AsGe2P [I41md] by mBEEF (remark: doubtful: it includes the strain energy of another functional's geometry) -> ΔH_mix relative to GeP (I4mm) and GeAs (I4mm) 11.71 meV/atom